Computed values

With r2SCAN+U+rVV10, we obtain for BrClH2O2V2 (space group P3m1) a mean Bader charge on vanadium atoms of 1.48 e, a mean Bader charge on oxygen atoms of -1.34 e, a mean Bader charge on hydrogen atoms of 0.58 e, a mean Bader charge on bromine atoms of -0.70 e and a mean Bader charge on chlorine atoms of -0.75 e.

Calculations on C22H24Er2O16 (space group P-1) with r2SCAN+rVV10 yield a mean Bader charge on erbium atoms of 2.32 e, a mean Bader charge on hydrogen atoms of 0.25 e, a mean Bader charge on carbon atoms of 0.45 e and a mean Bader charge on oxygen atoms of -1.29 e.

With DFT-r2SCAN, we obtain for MnPtZn4 (space group P21/m) a mean Bader charge on manganese atoms of 0.67 e, a mean Bader charge on platinum atoms of -1.18 e and a mean Bader charge on zinc atoms of 0.13 e.

Calculations on Cl2CsK (space group R-3m) with r2SCAN+rVV10 yield a mean Bader charge on cesium atoms of 0.85 e, a mean Bader charge on potassium atoms of 0.86 e and a mean Bader charge on chlorine atoms of -0.85 e.

With DFT-r2SCAN, we obtain for H9Rb3Rh2 (space group P6_3/mmc) a mean Bader charge on rubidium atoms of 0.82 e, a mean Bader charge on rhodium atoms of 0.18 e and a mean Bader charge on hydrogen atoms of -0.32 e.

Calculations on Ba2GaPd2 (space group R-3m) with r2SCAN+rVV10 yield a mean Bader charge on barium atoms of 0.78 e, a mean Bader charge on palladium atoms of -0.88 e and a mean Bader charge on gallium atoms of 0.18 e.

With DFT-r2SCAN, we obtain for Ca6CuZn (space group I4/mmm) a mean Bader charge on calcium atoms of 0.67 e, a mean Bader charge on copper atoms of -1.96 e and a mean Bader charge on zinc atoms of -2.07 e.

With DFT-r2SCAN, we obtain for Au3Mg2Pd4 (space group C2/m) a mean Bader charge on magnesium atoms of 1.63 e, a mean Bader charge on palladium atoms of -0.41 e and a mean Bader charge on gold atoms of -0.54 e.

Calculations on RaCuFeCmO5 (space group P4mm) with r2SCAN+U yield a mean Bader charge on radium atoms of 1.61 e, a mean Bader charge on copper atoms of 1.09 e, a mean Bader charge on iron atoms of 1.77 e, an average QTAIM charge on Cm of 2.12 e and a mean Bader charge on oxygen atoms of -1.32 e.

With r2SCAN+rVV10, we obtain for SbSe7Sn5 (space group Cmcm) a mean Bader charge on tin atoms of 0.97 e, a mean Bader charge on antimony atoms of 0.93 e and a mean Bader charge on selenium atoms of -0.82 e.

With r2SCAN+rVV10, we obtain for AlBi2K2Na (space group Ibam) a mean Bader charge on potassium atoms of 0.75 e, a mean Bader charge on sodium atoms of 0.78 e, a mean Bader charge on aluminum atoms of 1.29 e and a mean Bader charge on bismuth atoms of -1.79 e.

With r2SCAN+rVV10, we obtain for CrGeS3 (space group P2_1/m) a mean Bader charge on chromium atoms of 1.38 e, a mean Bader charge on germanium atoms of 1.15 e and a mean Bader charge on sulfur atoms of -0.84 e.